Calculated properties

With r2SCAN + SOC, we obtain for Zr5MnRu4 (space group P4/mmm, tetragonal) a spin magnetisation of 0.15 T.